Crystal, Symmetry, System, experiment, Functional, Remark, E_f [eV per atom]
Ag2SnS2Se, Cmc21, -, -, PET-MAD-S 1.6 (machine-learned potential), -, -0.32
monoclinic Sr2ZnNAs, "P21/m, No. 11", -, -, PET-MAD-S 1.6 (machine-learned potential), -, -1.02
monoclinic PdSnSe4, "P21/c, No. 14", -, -, PET-MAD-S 1.6 (machine-learned potential), doubtful: it relaxed to a cell whose proportions differ from the given one's by over 8%, -0.21
tetragonal CaSc4Zn5, "P4/mmm, No. 123", -, -, WC, doubtful: it includes the strain energy of another functional's geometry, -0.30
monoclinic Li3Ag3Au5, "Cm, No. 8", -, -, OFR2, doubtful: it includes the strain energy of another functional's geometry, -0.30
monoclinic TiMoS4, "Cm, No. 8", -, -, PET-OMat-S (machine-learned potential), doubtful: it includes the strain energy of another functional's geometry, -0.98
monoclinic As4SeS3Br4, "Cm, No. 8", -, -, r2SCAN+D3(BJ), -, -0.41
monoclinic In5Se, "Cm, No. 8", -, -, LDA, doubtful: it includes the strain energy of another functional's geometry, -0.12
tetragonal IrNi2, "I4/mmm, No. 139", -, -, OFR2, doubtful: it includes the strain energy of another functional's geometry, 0.06
orthorhombic Sc5Bi, "Cmmm, No. 65", -, -, SevenNet-0 (machine-learned potential), -, -0.29
tetragonal Li2CdSiTe4, "I-42m, No. 121", -, -, rev-vdW-DF2, -, -0.49
tetragonal MgMnGe, "P4/nmm, No. 129", -, -, LDA, doubtful: it includes the strain energy of another functional's geometry, -0.18
Mg8SbAs3N2, Amm2, -, -, r²SCAN, -, -0.69
monoclinic Hf4NbMoC4N2, "C2, No. 5", -, -, AM05, doubtful: it includes the strain energy of another functional's geometry, -0.97
trigonal InGaTe2, "P-3m1, No. 164", "sheet, thickness 1 layer", -, r2SCAN+D3(BJ), -, -0.35
HfGe6C7, Imm2, -, -, r²SCAN, -, 0.27
hexagonal Ba5Zn6, "P-6m2, No. 187", -, -, r²SCAN, -, -0.17
Rb2TcBr2I4, C2/m, -, -, HSE06, doubtful: it includes the strain energy of another functional's geometry, -0.89
orthorhombic Cd3HgSe4, "Amm2, No. 38", -, -, PET-OMat-S (machine-learned potential), -, -0.51
TiMoGe, Pnma, -, -, mBEEF, doubtful: it includes the strain energy of another functional's geometry, -0.52
Y4N2STe2, C2/m, -, -, WC, -, -1.77
orthorhombic Nb2AlCo5, "C222, No. 21", -, -, MACE-MPA-0 (machine-learned potential), -, -0.15
monoclinic FePtMn3Ni3, "Pm, No. 6", -, -, PBEsol, -, 0.04
alpha-As2Te3, -, -, "formation enthalpy -9 kcal/mol, or -0.0781 eV/atom (298 K)", r2SCAN+D3(BJ), -, 0.00
Ca3N2, C2/m, -, Ca3N2 (Ia-3): formation enthalpy -431 kJ/mol (298 K), HSE06, doubtful: it includes the strain energy of another functional's geometry, -0.70
tetragonal FeRh4ZnIn2, "P4/mmm, No. 123", -, -, r²SCAN, -, -0.44
orthorhombic MnFe3Pt4Ni8, "Pmm2, No. 25", -, -, r²SCAN, -, -0.25
orthorhombic Mo2CoRh5, "Amm2, No. 38", -, -, PBEsol, -, -0.22
tetragonal LaCuAuGe2, "I-4m2, No. 119", -, -, LDA, doubtful: it includes the strain energy of another functional's geometry, -0.61
cubic RbBaRhF6, "F-43m, No. 216", -, -, SevenNet-0 (machine-learned potential), -, -2.63
monoclinic InAl2P2As, "Cm, No. 8", -, -, LDA, doubtful: it includes the strain energy of another functional's geometry, -0.44
orthorhombic LaAuS2, "Pmma, No. 51", -, -, HSE06, -, -1.47